Simulation summary

Calculations on V2Zr3S3Se7 in No. 156 with r²SCAN+D3(BJ) yield a net magnetic moment μ of 0.15 Bohr magnetons per atom.